solid La(C9H15O2)3(phen) (C9H15O2 has SMILES CC(C)C(=O)C=C([O-])C(C)C), molecular crystal, space group P21/c, 4 formula units per primitive cell, hypothetical packing copied from the Dy analogue | r²SCAN+rVV10//rev-vdW-DF2 (remark: the same calculation in rev-vdW-DF2 missed its lab check on differences between like compounds) | static sublimation energy (no vibrations): 206.1 kJ/mol | sublimation enthalpy at 298 K (estimated as the static energy minus 2RT): 201.1 kJ/mol
solid Fe(C5Me5)(C4H4N) (C4H4N has SMILES c1cc[n-]c1), molecular crystal, space group P21/c, 4 formula units per primitive cell, an ordered model of a disordered crystal | rev-vdW-DF2 (remark: this method missed its lab check on differences between like compounds; this functional's sublimation energies depend on the pseudopotentials) | static sublimation energy (no vibrations): 101.6 kJ/mol | sublimation enthalpy at 298 K: 95.9 kJ/mol | energy to separate the crystal into unrelaxed molecules: 105.8 kJ/mol | energy change of a free molecule on relaxing from its shape in the crystal: -4.3 kJ/mol
solid Ho(bipy)(hfac)3, molecular crystal, space group P21/c, 8 formula units per primitive cell, an ordered model of a disordered crystal | rev-vdW-DF2 (remark: this method missed its lab check on differences between like compounds; this functional's sublimation energies depend on the pseudopotentials) | static sublimation energy (no vibrations): 163.7 kJ/mol | sublimation enthalpy at 298 K (estimated as the static energy minus 2RT): 158.7 kJ/mol | energy to separate the crystal into unrelaxed molecules: 178.9 kJ/mol | energy change of a free molecule on relaxing from its shape in the crystal: -15.3 kJ/mol
sublimation Zn2(C6H14O2PSe2)4(s) → Zn2(C6H14O2PSe2)4(g) (C6H14O2PSe2 has SMILES CC(C)OP(=[Se])([Se-])OC(C)C), molecular crystal, space group C2/c, 2 formula units per primitive cell | PBE0-D4//rev-vdW-DF2 (remark: the same calculation in rev-vdW-DF2 missed its lab check on differences between like compounds) | static sublimation energy (no vibrations): 209.5 kJ/mol | sublimation enthalpy at 298 K (estimated as the static energy minus 2RT): 204.5 kJ/mol | D4 dispersion part of the static sublimation energy: 232.7 kJ/mol
solid Pr(phen)(S2CNEt2)3, molecular crystal, space group P21/c, 4 formula units per primitive cell | PBE0-D4//rev-vdW-DF2 (remark: the same calculation in rev-vdW-DF2 missed its lab check on differences between like compounds) | static sublimation energy (no vibrations): 243.2 kJ/mol | sublimation enthalpy at 298 K (estimated as the static energy minus 2RT): 238.2 kJ/mol | D4 dispersion part of the static sublimation energy: 224.9 kJ/mol
solid Rh(C10H16)(C5Me5) (C10H16 has SMILES CC1=C(C)C(C)C(C)=C1C), molecular crystal, space group Pbca, 8 formula units per primitive cell | r²SCAN-D4//rev-vdW-DF2 (remark: the same calculation in rev-vdW-DF2 missed its lab check on differences between like compounds) | static sublimation energy (no vibrations): 95.6 kJ/mol | sublimation enthalpy at 298 K (estimated as the static energy minus 2RT): 90.6 kJ/mol | D4 dispersion part of the static sublimation energy: 69.7 kJ/mol
the sublimation 1/3 Cu3(C4H2F3N2)3(s) → CuC4F3H2N2(g) (C4H2F3N2 has SMILES FC(F)(F)c1cc[n-]n1), molecular crystal, space group P21/c, 8 formula units per primitive cell | r²SCAN-D4//rev-vdW-DF2 (remark: the same calculation in rev-vdW-DF2 missed its lab check on differences between like compounds) | static sublimation energy (no vibrations): 342.4 kJ/mol | sublimation enthalpy at 298 K (estimated as the static energy minus 2RT): 337.4 kJ/mol
sublimation 1/2 Sr2(iPr-guan)4(s) → SrC18H40N6(g), molecular crystal, space group P-1, 2 formula units per primitive cell | PBE0-D4//rev-vdW-DF2 (remark: the same calculation in rev-vdW-DF2 missed its lab check on differences between like compounds) | static sublimation energy (no vibrations): 184.4 kJ/mol | sublimation enthalpy at 298 K (estimated as the static energy minus 2RT): 179.4 kJ/mol
solid Hf(C11H23N2)(C5Me5)(Me)2 (C11H23N2 has SMILES CCN=C([N-]C(C)(C)C)C(C)(C)C), molecular crystal, space group P21/c, 4 formula units per primitive cell, hypothetical packing copied from the Zr analogue, an ordered model of a disordered crystal | r²SCAN-D4//rev-vdW-DF2 (remark: the same calculation in rev-vdW-DF2 missed its lab check on differences between like compounds) | static sublimation energy (no vibrations): 116.1 kJ/mol | sublimation enthalpy at 298 K (estimated as the static energy minus 2RT): 111.1 kJ/mol | D4 dispersion part of the static sublimation energy: 81.4 kJ/mol
solid Co(C12H28NP2Se2)2 (C12H28NP2Se2 has SMILES CC(C)P(=[Se])(N=P([Se-])(C(C)C)C(C)C)C(C)C), molecular crystal, space group P-1, 2 formula units per primitive cell | r²SCAN+rVV10//rev-vdW-DF2 (remark: the same calculation in rev-vdW-DF2 missed its lab check on differences between like compounds) | static sublimation energy (no vibrations): 213.5 kJ/mol | sublimation enthalpy at 298 K (estimated as the static energy minus 2RT): 208.5 kJ/mol
solid Hf(C17H29)(C7H7) (C17H29 has SMILES CC(C)(C)c1cc(C(C)(C)C)[c-](C(C)(C)C)c1, C7H7 has SMILES C1=CC=C[CH-]C=C1), molecular crystal, space group P21/c, 4 formula units per primitive cell, hypothetical packing copied from the Zr analogue | r²SCAN-D4//rev-vdW-DF2 (remark: the same calculation in rev-vdW-DF2 missed its lab check on differences between like compounds) | static sublimation energy (no vibrations): 113.0 kJ/mol | sublimation enthalpy at 298 K (estimated as the static energy minus 2RT): 108.0 kJ/mol | D4 dispersion part of the static sublimation energy: 81.2 kJ/mol
solid Gd(thd)3(bipy), molecular crystal, space group P-1, 2 formula units per primitive cell, hypothetical packing copied from the Dy analogue | rev-vdW-DF2 (remark: this method missed its lab check on differences between like compounds; this functional's sublimation energies depend on the pseudopotentials) | static sublimation energy (no vibrations): 208.6 kJ/mol | sublimation enthalpy at 298 K: 204.3 kJ/mol | energy to separate the crystal into unrelaxed molecules: 226.7 kJ/mol | energy change of a free molecule on relaxing from its shape in the crystal: -18.1 kJ/mol
solid Zr(C11H23N2)(C5Me5)Cl2 (C11H23N2 has SMILES CCN=C([N-]C(C)(C)C)C(C)(C)C), molecular crystal, space group P21/c, 8 formula units per primitive cell, an ordered model of a disordered crystal | rev-vdW-DF2 (remark: this method missed its lab check on differences between like compounds; this functional's sublimation energies depend on the pseudopotentials) | static sublimation energy (no vibrations): 148.4 kJ/mol | sublimation enthalpy at 298 K (estimated as the static energy minus 2RT): 143.4 kJ/mol | energy to separate the crystal into unrelaxed molecules: 154.6 kJ/mol | energy change of a free molecule on relaxing from its shape in the crystal: -6.3 kJ/mol
the sublimation 2 BiF5(s) → Bi2F10(g), chain structure, space group I4/m, 1 formula unit per primitive cell | r²SCAN+rVV10//rev-vdW-DF2 (remark: the same calculation in rev-vdW-DF2 missed its lab check on differences between like compounds; the crystal's bond lengths may be wrong, to judge by measurements) | static sublimation energy (no vibrations): 124.5 kJ/mol | sublimation enthalpy at 298 K: 119.8 kJ/mol
solid La(C12H19)3 (C12H19 has SMILES Cc1c(C)c(C)[c-](C(C)C)c1C), molecular crystal, space group C2/c, 4 formula units per primitive cell | r²SCAN-D4//rev-vdW-DF2 (remark: the same calculation in rev-vdW-DF2 missed its lab check on differences between like compounds) | static sublimation energy (no vibrations): 152.4 kJ/mol | sublimation enthalpy at 298 K (estimated as the static energy minus 2RT): 147.5 kJ/mol | D4 dispersion part of the static sublimation energy: 111.2 kJ/mol
solid Sc(C5H4SiMe3)3 (C5H4SiMe3 has SMILES C[Si](C)(C)c1cc[cH-]c1), molecular crystal, space group Pbca, 8 formula units per primitive cell, hypothetical packing copied from the Lu analogue | r²SCAN+rVV10//rev-vdW-DF2 (remark: the same calculation in rev-vdW-DF2 missed its lab check on differences between like compounds) | static sublimation energy (no vibrations): 149.1 kJ/mol | sublimation enthalpy at 298 K (estimated as the static energy minus 2RT): 144.1 kJ/mol
sublimation 1/2 Cd2(C7H14NS2)4(s) → CdC14H28N2S4(g) (C7H14NS2 has SMILES CC(C)N(C(=S)[S-])C(C)C), molecular crystal, space group P21/c, 2 formula units per primitive cell | rev-vdW-DF2 (remark: this method missed its lab check on differences between like compounds; this functional's sublimation energies depend on the pseudopotentials) | static sublimation energy (no vibrations): 180.9 kJ/mol | sublimation enthalpy at 298 K: 177.5 kJ/mol
solid Ru(C5Me5)(CO)2Cl, molecular crystal, space group P-1, 2 formula units per primitive cell, an ordered model of a disordered crystal | r²SCAN-D4//rev-vdW-DF2 (remark: the same calculation in rev-vdW-DF2 missed its lab check on differences between like compounds) | static sublimation energy (no vibrations): 106.9 kJ/mol | sublimation enthalpy at 298 K: 101.8 kJ/mol | D4 dispersion part of the static sublimation energy: 56.7 kJ/mol
solid W(C12H21N2)2(NtBu)O (C12H21N2 has SMILES Cc1c(C(C)(C)C)n[n-]c1C(C)(C)C), molecular crystal, space group P-1, 4 formula units per primitive cell, hypothetical packing copied from the Mo analogue | r²SCAN-D4//rev-vdW-DF2 (remark: the same calculation in rev-vdW-DF2 missed its lab check on differences between like compounds) | static sublimation energy (no vibrations): 144.9 kJ/mol | sublimation enthalpy at 298 K (estimated as the static energy minus 2RT): 139.9 kJ/mol | D4 dispersion part of the static sublimation energy: 105.3 kJ/mol
solid Cr(C10H15N)(CO)3 (C10H15N has SMILES CC(c1ccccc1)N(C)C), molecular crystal, space group P212121, 4 formula units per primitive cell | PBE0-D4//rev-vdW-DF2 (remark: the same calculation in rev-vdW-DF2 missed its lab check on differences between like compounds) | static sublimation energy (no vibrations): 105.7 kJ/mol | sublimation enthalpy at 298 K: 100.0 kJ/mol | D4 dispersion part of the static sublimation energy: 99.7 kJ/mol
solid Lu(hmds)(C5Me5)2, molecular crystal, space group P-3, 6 formula units per primitive cell, hypothetical packing copied from the La analogue | r²SCAN+rVV10//rev-vdW-DF2 (remark: the same calculation in rev-vdW-DF2 missed its lab check on differences between like compounds) | static sublimation energy (no vibrations): 151.3 kJ/mol | sublimation enthalpy at 298 K (estimated as the static energy minus 2RT): 146.4 kJ/mol
solid C12H28GeN2S2Se (SMILES CN(C)CC(C)(C)[S][Ge]1([Se-])[S]C(C)(C)C[N+]1(C)C), molecular crystal, space group P21/c, 4 formula units per primitive cell | r²SCAN+rVV10//rev-vdW-DF2 (remark: the same calculation in rev-vdW-DF2 missed its lab check on differences between like compounds) | static sublimation energy (no vibrations): 145.5 kJ/mol | sublimation enthalpy at 298 K (estimated as the static energy minus 2RT): 140.6 kJ/mol
sublimation 1/2 Hf2(acac)2(OiPr)6(s) → HfC14H28O5(g), molecular crystal, space group P-1, 1 formula unit per primitive cell, hypothetical packing copied from the Zr analogue | r²SCAN-D4//rev-vdW-DF2 (remark: the same calculation in rev-vdW-DF2 missed its lab check on differences between like compounds) | static sublimation energy (no vibrations): 169.8 kJ/mol | sublimation enthalpy at 298 K: 165.9 kJ/mol
the sublimation Ag3(C10H10F7N2)3(s) → Ag3(C10H10F7N2)3(g) (C10H10F7N2 has SMILES CC(C)(C)c1cc(C(F)(F)C(F)(F)C(F)(F)F)n[n-]1), molecular crystal, space group P21/c, 4 formula units per primitive cell, an ordered model of a disordered crystal | r²SCAN+rVV10//rev-vdW-DF2 (remark: the same calculation in rev-vdW-DF2 missed its lab check on differences between like compounds) | static sublimation energy (no vibrations): 224.6 kJ/mol | sublimation enthalpy at 298 K (estimated as the static energy minus 2RT): 219.7 kJ/mol
solid Cr(C11H11)2 (C11H11 has SMILES Cc1ccc(C)[c-]2cccc12), molecular crystal, space group Cc, 4 formula units per primitive cell | r²SCAN-D4//rev-vdW-DF2 (remark: the same calculation in rev-vdW-DF2 missed its lab check on differences between like compounds) | static sublimation energy (no vibrations): 114.4 kJ/mol | sublimation enthalpy at 298 K (estimated as the static energy minus 2RT): 109.4 kJ/mol | D4 dispersion part of the static sublimation energy: 77.7 kJ/mol
solid Fe(C8H12ISi)2 (C8H12ISi has SMILES C[Si](C)(C)[c-]1ccc(I)c1), molecular crystal, space group P21/c, 4 formula units per primitive cell | r²SCAN-D4//rev-vdW-DF2 (remark: the same calculation in rev-vdW-DF2 missed its lab check on differences between like compounds) | static sublimation energy (no vibrations): 108.9 kJ/mol | sublimation enthalpy at 298 K (estimated as the static energy minus 2RT): 104.0 kJ/mol | D4 dispersion part of the static sublimation energy: 78.1 kJ/mol
solid Cr(C7H5N)2 (C7H5N has SMILES N#Cc1ccccc1), molecular crystal, space group P21/c, 4 formula units per primitive cell | PBE0-D4//rev-vdW-DF2 (remark: the same calculation in rev-vdW-DF2 missed its lab check on differences between like compounds) | static sublimation energy (no vibrations): 116.6 kJ/mol | sublimation enthalpy at 298 K: 110.8 kJ/mol | D4 dispersion part of the static sublimation energy: 108.8 kJ/mol
solid C16H48SeSi8 (SMILES C[Si](C)(C)[Si]1([Si](C)(C)C)[Se][Si]([Si](C)(C)C)([Si](C)(C)C)[Si](C)(C)[Si]1(C)C), molecular crystal, space group P2/c, 2 formula units per primitive cell | r²SCAN+rVV10//rev-vdW-DF2 (remark: the same calculation in rev-vdW-DF2 missed its lab check on differences between like compounds) | static sublimation energy (no vibrations): 138.9 kJ/mol | sublimation enthalpy at 298 K (estimated as the static energy minus 2RT): 134.0 kJ/mol
solid Ca(C5Me5)2(thf)2, molecular crystal, space group C2/c, 4 formula units per primitive cell, hypothetical packing copied from the Sr analogue | r²SCAN+rVV10//rev-vdW-DF2 (remark: the same calculation in rev-vdW-DF2 missed its lab check on differences between like compounds) | static sublimation energy (no vibrations): 177.3 kJ/mol | sublimation enthalpy at 298 K (estimated as the static energy minus 2RT): 172.3 kJ/mol
sublimation Yb2(dme)2(C3HF6O)6(s) → Yb2(dme)2(C3HF6O)6(g) (C3HF6O has SMILES [O-]C(C(F)(F)F)C(F)(F)F), molecular crystal, space group P21/c, 2 formula units per primitive cell, an ordered model of a disordered crystal | PBE0-D4//rev-vdW-DF2 (remark: the same calculation in rev-vdW-DF2 missed its lab check on differences between like compounds) | static sublimation energy (no vibrations): 146.1 kJ/mol | sublimation enthalpy at 298 K (estimated as the static energy minus 2RT): 141.2 kJ/mol | D4 dispersion part of the static sublimation energy: 151.8 kJ/mol
solid Fe(hfac)2(thf)2, molecular crystal, space group Pna21, 8 formula units per primitive cell | rev-vdW-DF2 (remark: this method missed its lab check on differences between like compounds; this functional's sublimation energies depend on the pseudopotentials) | static sublimation energy (no vibrations): 145.0 kJ/mol | sublimation enthalpy at 298 K (estimated as the static energy minus 2RT): 140.1 kJ/mol | energy to separate the crystal into unrelaxed molecules: 154.0 kJ/mol | energy change of a free molecule on relaxing from its shape in the crystal: -8.9 kJ/mol
sublimation Al2(CH2SiMe3)4(dmae)2(s) → Al2(CH2SiMe3)4(dmae)2(g) (CH2SiMe3 has SMILES C[Si](C)(C)[CH2-]), molecular crystal, space group C2/c, 2 formula units per primitive cell, hypothetical packing copied from the In analogue | r²SCAN-D4//rev-vdW-DF2 (remark: the same calculation in rev-vdW-DF2 missed its lab check on differences between like compounds) | static sublimation energy (no vibrations): 158.1 kJ/mol | sublimation enthalpy at 298 K (estimated as the static energy minus 2RT): 153.2 kJ/mol | D4 dispersion part of the static sublimation energy: 112.1 kJ/mol